First-principles data

According to HSE06 hybrid DFT, the (001) facet of CdSnGe₂O₆ (C2/c, #15) (film thickness 10.5 Å) has an ionization potential of 6.19 eV. At the rVV10 level, the (010) facet of alumina (P2₁/c, #14) (film thickness 6.0 Å) shows an ionization potential of 7.60 eV. At the r2SCAN meta-GGA level, the (100) facet of Fr₂PtH₂ (I4/mmm, #139) (film thickness 4.4 Å) shows an ionization potential of 2.38 eV. At the HSE06 hybrid DFT level, a sheet of TlAsS₂ (P-1, #2) (2 monolayers) shows an ionization potential of 5.29 eV. At the r²SCAN+D3(BJ)-ATM level, the (11-20) surface of MgCu2Se2 (R-3m) (15.7 Å film) shows an ionization potential of 4.97 eV. According to N12, the (11-20) facet of LiSn₃BiTe₅ (R3m, #160) (film thickness 8.8 Å) has an ionization potential of 4.27 eV. According to HISS, the (010) facet of CuNbO₃ (P-1, #2) (film thickness 18.0 Å) has an ionization potential of 6.45 eV. At the DFT-LDA level, the (11-20) surface of CaLa2ZrO6 (R-3) (8.9 Å film) shows an ionization potential of 5.60 eV. At the HISS+SOC level, the (110) facet of double perovskite Ba₂CaTeO₆ (film thickness 5.9 Å) shows an ionization potential of 6.58 eV. According to rev-vdW-DF2, the (100) facet of ordered Ga₀.₅Al₀.₅Sb (Pmn2₁, #31) (film thickness 4.3 Å) has an ionization potential of 5.38 eV. At the HISS level, a sheet of NiNb₂S₆ (C2/m, #12) (2 monolayers) shows an ionization potential of 6.16 eV. According to HSEsol, the (110) facet of BaPdS₂ (Cmcm, #63) (film thickness 11.3 Å) has an ionization potential of 4.24 eV. According to HISS, a sheet of Sn4PtS8Se2 (Cm) (1 layer) has an ionization potential of 7.07 eV. According to HISS, the (110) facet of rutile molybdenum dioxide (film thickness 3.5 Å) has an ionization potential of 5.85 eV. At the r²SCAN+SOC level, the (11-20) facet of Th₂N₂Se (P-3m1, #164) (film thickness 4.0 Å) shows an ionization potential of 4.20 eV. According to DFT-LDA, a sheet of Ge₂O₃ (R-3, #148) (2 monolayers) has an ionization potential of 5.91 eV.